Simulation summary

## otherwise clean GaSb(110) surface, reaction Ga(C2H5)2* → GaC2H5* + H* + C2H4(g) (β-hydride elimination; the group's β H atom goes to a surface Ga atom that is three or more bonds from its site) at two bonded surface atoms (Ga-H and Sb-Ga(C2H5)2), surface supercell of 1.58 nm²
r2SCAN+rVV10 results
d(H–Ga) at the TS (bond formed): 2.00 Å
TS bond length of the C–H bond that is cleaved: 1.67 Å
transition-state interatomic distance of the Ga–C bond broken in the reaction, smaller of two values: 2.11 Å
TS bond length of the longer of the two Ga–C bonds that are cleaved: 2.39 Å
lower bound on ν‡ (imaginary mode, absolute value): 731 cm⁻¹